Computed values

sinoite (Si₂N₂O), N_O, charge +1, spin 1, about Cs symmetry, nucleus: N with 2 Si at 1.77 Å, part of the defect and with the most spin; DD-PBE0 on HSE06 geometries (remark: HSE06, which gave the structure, may spread the hole too far); isotropic hyperfine parameter A_iso of ¹⁴N 24.0 MHz; ¹⁴N anisotropic hyperfine constant b (A∥ = a + 2b) -20.2 MHz; quadrupolar coupling constant CQ for nitrogen-14 -4.19 MHz; local spin population from Voronoi analysis 1.600 electrons
dissociation of adsorbed SiH₂F into adsorbed SiHF and H on Ir(111); rev-vdW-DF2 (remark: this method missed its lab check; the saddle is mainly another motion than the bond's breaking); Ea from the adsorbed reactant 0.01 eV
amorphous In-Ga oxide (In:Ga = 1:5), H on metal at an O vacancy holding one H (charge -1; with two electrons trapped on metals); LAK on r²SCAN geometries (remark: such values missed their lab check, which had only other elements; a learned potential made the glass; some sites include a lasting rearrangement of the glass; most sites are probably less stable than at charge +1); mean magnitude of the ²H quadrupolar coupling constant C_Q over 6 sites 0.084 MHz; unsigned quadrupolar coupling C_Q of the ²H nucleus, lowest value among 6 sites 0.075 MHz; max abs(C_Q) for ²H over 6 sites 0.100 MHz; ²H C_Q magnitude std. dev. (1σ, 6 sites) 0.010 MHz
an isolated pair of neutral K and Ta atoms, lowest electronic state found; scalar-relativistic r²SCAN; HOMO level at 2.2 Å separation -2.91 eV; HOMO level at 2.4 Å separation -2.88 eV; HOMO level at 2.6 Å separation -2.76 eV; HOMO level at 2.8 Å separation -2.62 eV
a-Ga-Zn-O (cation ratio Ga:Zn = 1:1), H atom (neighbours Zn at 1.64 Å (which has 3 O), Ga at 2.01 Å (3 O); nearest O at 2.69 and 2.72 Å) at an O vacancy holding one H (charge -1; as H on metal; the missing O was bonded to 2 Ga and 2 Zn; nearest metals Ga at 1.5 Å, Ga at 1.6 Å, Zn at 1.9 Å, Zn at 2.4 Å and Zn at 2.9 Å); LAK on r²SCAN geometries (remark: such values missed their lab check, which had only other elements; a learned potential made the glass; metals trap two of the electrons, and in HSE06 such forms are almost never as stable as charge +1); NQCC C_Q for ²H 0.057 MHz; ηQ 0.15
glassy ZrO₂, reaction Zr-O + H2O → Zr-OH + H-O of one molecule with one Zr-O bond, at a typical 2.05 Å bond making Zr–O–Zr angles of 99° and 125°, target Zr bonded to 6 O, leaving O to 3 Zr; transition-state theory on r²SCAN+rVV10 (remark: not checked against measurements; a learned potential made the glass; other bonds change too; the search is unsure in glasses with a metal; includes the molecule's move from another atom, where it may react more easily; the attacked bond doesn't fully break; no tunnelling or back reaction); log10 rate coefficient (s⁻¹, molecule already at the bond, 400 °C) 6.8; log10 rate coefficient (s⁻¹, molecule already at the bond, 900 °C) 9.6
wurtzite AlN [P63mc], S migration by the interstitial mechanism, path: the lowest for long-range travel within one plane, charge -2; PBEsol (remark: depends on the cell's size; a rival form or path lies close; not checked against measurements); lowest eigenvalue of the saddle-point elastic dipole tensor relative to the orientation-averaged ground state (positive for lattice expansion) -2.5 eV; ΔP2 (ΔP1 ≤ ΔP2 ≤ ΔP3), principal values of the saddle-point elastic dipole minus the orientation-averaged ground-state dipole, positive = expansive 2.8 eV; maximum eigenvalue of the elastic dipole difference P_saddle − ⟨Pgs⟩, with ⟨ ⟩ the average over orientations (positive = expansive) 20.2 eV
O vacancy with added N near the amorphous HfO₂/amorphous In₂O₃ interface, 5.4 angstroms inside the HfO₂ (amorphous) from interface 1; HISS (remark: one site in one model; a nearby site is lower; a lower state of another sort isn't counted; a lower structure may be missing; includes a wider rearrangement of the stack; not checked against measurements); nitrogen binding energy (positive when bound, relative to the free atom) for a charge-conserving reaction at q = +2 2.93 eV
monoclinic HfO₂, Nb_Hf, charge -1, spin 1, about C1 symmetry, nucleus: O with 3 Hf at 2.13 to 2.21 Å and 1 Nb at 2.22 Å, 2.22 Å from the atom with the most spin; r²SCAN on HSE06 geometries; eQV_zz/h at the ¹⁷O nucleus -0.70 MHz; local spin population from Voronoi analysis 0.063 electrons
trimethylaluminum (TMA) on F-terminated Si(111) (one F per top-layer Si atom), molecular adsorption, coverage 0.87 nm⁻²; r²SCAN+rVV10 (remark: an idealized termination); net Bader charge of the adsorbate 0.05 e; vacuum energy level shift on adsorption 0.25 eV
gas-phase ion-pair formation e⁻ + SnH2(thf) → SnH2⁻ + THF⁺ + e⁻, thf: tetrahydrofuran; CCSD(T)//ωB97X-D3(BJ) (remark: not checked against measurements); 0 K thermochemical limit for the reaction 8.97 eV
splitting of chemisorbed CHCHCHC into adsorbed CCHCHC and a hydrogen adatom on Si-terminated C54-type TiSi₂(111); harmonic transition-state theory on rev-vdW-DF2 (remark: this method missed its lab check on barriers; the surface itself rearranges); log10(k1/s⁻¹), forward step, T = 200 °C 3.5; log10(k1/s⁻¹), forward step, T = 300 °C 5.3; log10(k1/s⁻¹), forward step, T = 400 °C 6.6; lg(k_rev/s⁻¹) at 300 °C, site-normalised, unit coverages 6.8
HfC [Fm-3m], Cu migration by the vacancy mechanism, on Hf's site, paired with a vacancy of Hf; RPBE on r²SCAN geometries (remark: not checked against measurements); solute–vacancy binding energy (positive = attractive) 2.87 eV
conversion of adsorbed CH₃C(O)CH₂O and adsorbed oxygen into adsorbed CH₂C(O)CH₂O and adsorbed OH on Cu(111); rev-vdW-DF2 (remark: this method missed its lab check); activation energy relative to the separately adsorbed reactants 0.34 eV
reaction Ge(SH)₂(g) → Ge(SH)(g) + SH(g); ωB97M-V//ωB97X-D3(BJ) (remark: not checked against measurements); 0 K bond dissociation energy 3.24 eV
amorphous phase of In-Ga-Zn-O with 2:1:1 cation stoichiometry, In atom (bonded to 6 O at 2.17 to 2.59 Å), undefected host, quenched structure no. 7; LAK on r²SCAN geometries (remark: such values missed their lab check, which had only other elements; a learned potential made the glass); ¹¹⁵In nuclear quadrupole coupling constant (C_Q) 163 MHz